Computed values

r2SCAN meta-GGA predicts that orthorhombic ordered ZnSe0.5S0.5 (Pna21) has a net magnetization of 0.00 μB/atom.
r²SCAN+rVV10 predicts that rhombohedral Ba5 I2 O9 Ru2 (R3m) has a shear modulus μ of 22 GPa and a Young's modulus (Y) of 54 GPa.
HSE06 hybrid DFT predicts that rhombohedral BiAlO3 (R3c) has a calculated energy gap of 4.22 eV.
r2SCAN meta-GGA predicts that ThCr2Si2-type SrCo2Si2 (I4/mmm) has a compression modulus of 82 GPa.
r2SCAN meta-GGA gives interstitial H in TiW2B4 (Immm) a total magnetic moment of the cell with one extra H atom relative to the pristine cell of 0.00 μB.
r2SCAN meta-GGA predicts that monoclinic Cs5 Ge3 (C2) has a net magnetization of 0.00 μB/atom.
r²SCAN+U+rVV10 gives triclinic CuO (cupric oxide) (P-1) a ΔE_f of -0.80 eV/atom. Measurements on CuO (C2/c) find a formation enthalpy of -38.5 kcal/mol, or -0.835 eV/atom (291 K).
r2SCAN meta-GGA predicts that orthorhombic Hf2 S3 (Fddd) has a ΔE_f of -1.76 eV/atom.